[PET-OMat-S (machine-learned potential)] CuTl₂PSe₂ (space group I4̄m2): bulk elastic modulus = 46 GPa